DFT results

| crystal | space group | method | result |
|---|---|---|---|
| Ba5Cr3O12F | P63 | r2SCAN+U | electron DOS effective mass 14 m_e; Nc at 300 K 1.3e+21 cm⁻³; separation between the lowest conduction band and the next one of the same spin 0.00 eV; energy distance to the bottom of the conduction band of opposite spin 0.83 eV; effective mass of a hole (m*h) 37 m_e; effective hole mass for density of states calculations 13 m_e |
| KNiPS4 | P42/mnm | r2SCAN+rVV10 | electron DOS effective mass 1.3 m_e; Nc at 300 K 3.6e+19 cm⁻³; energy distance from the lowest conduction band to the next 0.00 eV; effective mass of a hole (m*h) 5.7 m_e; effective hole mass for density of states calculations 12 m_e; VB effective density of states at 300 K 9.8e+20 cm⁻³ |